Computed values

Ge (Fd3̄m, cubic), periodically ordered alloy containing 1 Si_Ge per 2 Ge lattice sites, neutral GeSi supercell, space group F4̄3m, uniaxial tension along [111], all other stress components relaxed by HSE06 on r2SCAN geometries (remark: on a coarse k-mesh that may miss the band edges) -> E_g at the highest stress reached in r2SCAN (highest filled to lowest empty state, 0 if the impurity supplies carriers) 0.00 eV
Si (Fd3̄m, cubic), periodically ordered alloy containing 1 Be_Si per 16 Si lattice sites, neutral Si₁₅Be supercell, space group F4̄3m, uniaxial tension along [111], all other stress components relaxed by r2SCAN meta-GGA (remark: on a k-mesh that may miss the band edges) -> theoretical band gap at 0% tensile strain (highest occupied to lowest unoccupied level, zero if the solute adds carriers) 0.00 eV, theoretical band gap at 1% tensile strain (highest occupied to lowest unoccupied level, zero if the solute adds carriers) 0.00 eV, theoretical band gap at 2.5% tensile strain (highest occupied to lowest unoccupied level, zero if the solute adds carriers) 0.00 eV, theoretical band gap at 5% tensile strain (highest occupied to lowest unoccupied level, zero if the solute adds carriers) 0.00 eV, theoretical band gap at 7.5% tensile strain (highest occupied to lowest unoccupied level, zero if the solute adds carriers) 0.00 eV, theoretical band gap at 10% tensile strain (highest occupied to lowest unoccupied level, zero if the solute adds carriers) 0.00 eV
AsGa (F4̄3m, cubic), periodically ordered alloy containing 1 P_As per 4 As lattice sites, charge-neutral Ga₄As₃P cell with P4̄3m symmetry, sheared on the (111) plane in the [112̄] direction, remaining stresses relaxed to zero by HSE06 on r2SCAN geometries (remark: on a coarse k-mesh that may miss the band edges) -> E_g at the highest stress reached in r2SCAN (highest filled to lowest empty state, 0 if the impurity supplies carriers) 0.00 eV
AlN (P6₃mc, hexagonal), periodically ordered alloy containing 1 P_N per 8 N lattice sites, hexagonal wurtzite, P3m1-symmetric Al₈N₇P cell with no net charge, shear deformation in the (101̄0)[1̄21̄0] system, otherwise stress-free by HSE06 on r2SCAN geometries (remark: on a coarse k-mesh that may miss the band edges) -> E_g at the highest stress reached in r2SCAN (highest filled to lowest empty state, 0 if the impurity supplies carriers) 2.76 eV